## ZrTi5Sn2 (I4/mmm)
WC results
remark: doubtful: it includes the strain energy of another functional's geometry
excess enthalpy over a mechanical mixture of Pm-3m Ti3Sn and Pm-3m Zr3Sn: 17.43 meV atom⁻¹